Computed values

PBE0-D3(BJ) on r2SCAN+rVV10 geometries run on hydrogenated amorphous silicon nitride (SiN:H) with 20% H (modelled as Si44N62H26), reaction Si-N + H2O → Si-OH + H-N of one molecule with one Si-N bond, at one 1.74 Å bond picked for a low transition state, with the attacked Si bonded to 4 N, and the leaving N to 1 H and 2 Si at angles of 115° and 124° to the bond (remark: the glass is a bond-switching model; the attacked bond doesn't fully break) finished: computed E_g (Γ point, TS) = 5.97 eV, computed E_g (supercell, Γ, product state) = 6.06 eV
PBE0-D3(BJ) on r2SCAN+rVV10 geometries run on La2Si2O7 with an amorphous structure, reaction La-O + HF → La-F + H-O of one molecule with one La-O bond, at one 2.45 Å bond picked as typical, with the attacked La bonded to 7 O, and the leaving O to 1 Si and 2 La at angles of 97° and 145° to the bond (remark: a learned potential made the glass) finished: computed band gap at Γ of the host cell before the molecule is added = 6.68 eV
r2SCAN+rVV10 run on Si40O40N18C10H14 model of amorphous SiOCN with 11 at.% hydrogen, reaction Si-N + H2O → Si-OH + H-N of one molecule with one Si-N bond, at one 1.72 Å bond picked as typical, with the attacked Si bonded to 2 O and 2 N, and the leaving N to 3 Si at angles of 122° and 127° to the bond (remark: the glass is a bond-switching model) finished: computed band gap at Γ of the host cell before the molecule is added = 4.34 eV, computed HOMO–LUMO gap of the reactant-complex cell at Γ = 4.36 eV
PBE0-D3(BJ) on r2SCAN+rVV10 geometries run on amorphous MgAl2O4, reaction Mg-O + H2O → Mg-OH + H-O of one molecule with one Mg-O bond, at one 2.05 Å bond picked as typical, with the attacked Mg bonded to 5 O, and the leaving O to 3 Al and 1 Mg at angles of 96°, 111° and 114° to the bond (remark: a learned potential made the glass) finished: computed band gap at Γ of the host cell before the molecule is added = 6.05 eV, computed HOMO–LUMO gap of the reactant-complex cell at Γ = 6.18 eV
PBE0-D3(BJ) on r2SCAN+rVV10 geometries run on Al2O3 with an amorphous structure, reaction Al-O + H2 → Al-H + H-O of one molecule with one Al-O bond, at one 1.78 Å bond picked as typical, with the attacked Al bonded to 5 O, and the leaving O to 3 Al at angles of 129° and 136° to the bond (remark: a learned potential made the glass; the attacked bond doesn't fully break) finished: computed E_g (supercell, Γ, product state) = 6.34 eV
PBE0-D3(BJ) on r2SCAN+rVV10 geometries run on hydrogenated amorphous SiC with 42 atomic percent hydrogen (simulated as Si40C44H60), reaction Si-Si + H2 → Si-H + H-Si of one molecule with one Si-Si bond, at one 2.4 Å bond picked as typical, with the attacked Si bonded to 3 C and 1 Si, and the leaving Si to 1 H, 1 C and 2 Si at angles of 106°, 107° and 115° to the bond (remark: the glass is a bond-switching model; the highest of 2 saddles; a higher saddle may lie on the way) finished: computed E_g (Γ point, TS) = 3.81 eV
PBE0-D3(BJ) on r2SCAN+rVV10 geometries run on amorphous Si46N32C26H28 (SiCN:H, [H] = 21 at.%), reaction Si-N + NH3 → Si-NH2 + H-N of one molecule with one Si-N bond, at one 1.86 Å bond picked as typical, with the attacked Si bonded to 2 N and 2 C, and the leaving N to 3 Si at angles of 117° and 128° to the bond (remark: the glass is a bond-switching model; this glass's gap and easiest reactions may be those of defects) finished: computed band gap at Γ of the host cell before the molecule is added = 3.24 eV, computed HOMO–LUMO gap of the reactant-complex cell at Γ = 3.18 eV, computed E_g (supercell, Γ, product state) = 3.08 eV
PBE0-D3(BJ) on r2SCAN+rVV10 geometries run on amorphous SiO2 of ordinary density, built by bond switching, reaction Si-O + HF → Si-F + H-O of one molecule with one Si-O bond, at one 1.62 Å bond picked for a low transition state, with the attacked Si bonded to 4 O, and the leaving O to 2 Si at an angle of 122° to the bond (remark: the glass is a bond-switching model; the attacked bond doesn't fully break) finished: computed E_g (Γ point, TS) = 8.23 eV, computed E_g (supercell, Γ, product state) = 8.07 eV
PBE0-D3(BJ) on r2SCAN+rVV10 geometries run on SnO2 with an amorphous structure, reaction Sn-O + HF → Sn-F + H-O of one molecule with one Sn-O bond, at one 2.05 Å bond picked for a low transition state, with the attacked Sn bonded to 5 O, and the leaving O to 3 Sn at angles of 106° and 126° to the bond (remark: a learned potential made the glass; the molecule falls apart with no barrier; the attacked bond doesn't fully break) finished: computed E_g (supercell, Γ, product state) = 3.14 eV
PBE0-D3(BJ) on r2SCAN+rVV10 geometries run on amorphous GeSe2, reaction Se-Se + HF → Se-F + H-Se of one molecule with one Se-Se bond, at one 2.41 Å bond picked for a low transition state and for a low product, with the attacked Se bonded to 1 Ge and 1 Se, and the leaving Se to 1 Ge and 1 Se at an angle of 86° to the bond (remark: a learned potential made the glass) finished: computed band gap at Γ of the host cell before the molecule is added = 2.59 eV, computed HOMO–LUMO gap of the reactant-complex cell at Γ = 2.57 eV, computed E_g (Γ point, TS) = 2.54 eV, computed E_g (supercell, Γ, product state) = 2.58 eV
PBE0-D3(BJ) on r2SCAN+rVV10 geometries run on amorphous sp²-bonded BN, reaction B-N + NH3 → B-NH2 + H-N of one molecule with one B-N bond, at one 1.47 Å bond picked as typical, with the attacked B bonded to 3 N, and the leaving N to 3 B at angles of 110° and 122° to the bond (remark: the glass is a bond-switching model) finished: computed band gap at Γ of the host cell before the molecule is added = 4.21 eV, computed HOMO–LUMO gap of the reactant-complex cell at Γ = 4.12 eV
PBE0-D3(BJ) on r2SCAN+rVV10 geometries run on Y2Si2O7 with an amorphous structure, reaction Y-O + H2O → Y-OH + H-O of one molecule with one Y-O bond, at one 2.37 Å bond picked as typical, with the attacked Y bonded to 7 O, and the leaving O to 1 Si and 2 Y at angles of 87° and 129° to the bond (remark: a learned potential made the glass; the attacked bond doesn't fully break) finished: computed E_g (Γ point, TS) = 6.91 eV, computed E_g (supercell, Γ, product state) = 6.87 eV
PBE0-D3(BJ) on r2SCAN+rVV10 geometries run on HfO2 with an amorphous structure, reaction Hf-O + HF → Hf-F + H-O of one molecule with one Hf-O bond, at one 2.08 Å bond picked for a low transition state, with the attacked Hf bonded to 6 O, and the leaving O to 3 Hf at angles of 106° and 147° to the bond (remark: a learned potential made the glass; the molecule falls apart with no barrier; the attacked bond doesn't fully break) finished: computed E_g (supercell, Γ, product state) = 6.50 eV
r2SCAN+rVV10 run on LaAlO3 with an amorphous structure, reaction La-O + HF → La-F + H-O of one molecule with one La-O bond, at one 2.22 Å bond picked for a low product, with the attacked La bonded to 6 O, and the leaving O to 3 La at angles of 118° and 127° to the bond (remark: a learned potential made the glass) finished: computed band gap at Γ of the host cell before the molecule is added = 4.14 eV
PBE0-D3(BJ) on r2SCAN+rVV10 geometries run on Si28B24N54C8H10 model of amorphous SiBCN with 8 at.% hydrogen, reaction B-C + H2O → B-OH + H-C of one molecule with one B-C bond, at one 1.42 Å bond picked for a low transition state, with the attacked B bonded to 1 N and 1 C, and the leaving C to 1 B and 2 Si at angles of 117° and 125° to the bond (remark: the glass is a bond-switching model; this glass's gap and easiest reactions may be those of defects) finished: computed band gap at Γ of the host cell before the molecule is added = 4.09 eV
PBE0-D3(BJ) on r2SCAN+rVV10 geometries run on BPSG with an atomic ratio B:P:Si = 3:2:14 (modeled as Si28B6P4O75), reaction P=O + HF → P(F)-OH of one molecule with one P=O bond, at one 1.46 Å bond picked for a low transition state and for a low product, with the attacked P bonded to 4 O, and the double bond's O to 1 P (remark: the glass is a bond-switching model) finished: computed band gap at Γ of the host cell before the molecule is added = 7.63 eV, computed HOMO–LUMO gap of the reactant-complex cell at Γ = 7.75 eV, computed E_g (supercell, Γ, product state) = 7.91 eV